Simulation summary

LAK + defect scattering theory predicts that F at a vacancy of Cu near Cu on Al's site in monoclinic CuAl (space group C2/m, No. 12) (replacing one 4i Al atom whose nearest neighbor is Cu at 2.43 Å, cell with β = 125°) (remark: not checked against measurements; less reliable, as a host atom has left its site) has a residual resistivity in the dilute limit (averaged over directions) of 20.2 μΩ cm per at.%. PBEsol + defect scattering theory predicts that the Wᵢ–V_{Co} center in cubic CoSi₂ (cobalt disilicide) (space group Fm3̄m, No. 225) (in a hole beside the vacant site) (remark: not checked against measurements) has a residual resistivity in the dilute limit of 23.3 μΩ cm per at.%. RPBE + defect scattering theory gives substitutional C (C_Al) in the off-centre configuration in orthorhombic Al₃Ni (space group Pnma, No. 62) (Al 8d site) (remark: not checked against measurements; another form has nearly the same energy) a residual resistivity in the dilute limit (averaged over directions) of 32.1 μΩ cm per at.%. r²SCAN + defect scattering theory predicts that C at a vacancy of Cu near Cu on Al's site in trigonal Cu₂Al₃ (space group P3̄m1, No. 164) (one Al(2d) atom replaced) (remark: not checked against measurements; may depend on the cell's size) has a residual resistivity in the dilute limit (averaged over directions) of 38.6 μΩ cm per at.%, a residual resistivity in the dilute limit (along a) of 33.6 μΩ cm per at.% and a residual resistivity in the dilute limit (along c) of 48.7 μΩ cm per at.%. PBEsol + defect scattering theory predicts that the Cᵢ–V_{Si} center in hexagonal NbSi₂ (niobium disilicide) (space group P6₂22, No. 180) (remark: not checked against measurements) has a residual resistivity in the dilute limit (averaged over directions) of 43.2 μΩ cm per at.%. r²SCAN + defect scattering theory predicts that the Nᵢ–V_{Zr} center in orthorhombic ZrSi (zirconium monosilicide) (space group Cmcm, No. 63) (remark: not checked against measurements) has a residual resistivity in the dilute limit (averaged over directions) of 76.0 μΩ cm per at.%, a residual resistivity in the dilute limit (along a) of 90.6 μΩ cm per at.%, a residual resistivity in the dilute limit (along b) of 82.3 μΩ cm per at.% and a residual resistivity in the dilute limit (along c) of 55.1 μΩ cm per at.%. PBEsol + defect scattering theory predicts that the Cᵢ–V_{Cu} center in orthorhombic Cu₃Al (space group Pmmn, No. 59) (Cu(4e) vacancy, axes chosen with b > a) (remark: not checked against measurements) has a residual resistivity in the dilute limit (averaged over directions) of 12.6 μΩ cm per at.%. r²SCAN + defect scattering theory predicts that an added Lu atom in Al2Lu (space group Fd-3m) (having taken the site of one Al, which it pushed off) (remark: not checked against measurements; less reliable, as a host atom has left its site) has a residual resistivity in the dilute limit of 51.7 μΩ cm per at.%. RPBE + defect scattering theory gives the Oᵢ–V_{Al} center in monoclinic AuAl (space group P2₁/m, No. 11) (Al vacancy at Wyckoff 2e, nearest Au neighbor at 2.59 Å, β = 92°) (remark: not checked against measurements; only metastable, as the same atoms are lower as a pair) a residual resistivity in the dilute limit (averaged over directions) of 27.4 μΩ cm per at.%.